trigonal Mg4As2O9 (P-3, #147) (P-3 order with 25% unlike pairs) was studied in MACE-MPA-0 (machine-learned potential), where its configurational energy relative to the ordered P-3c1 structure containing 50% unlike pairs equals 286.8 meV atom⁻¹.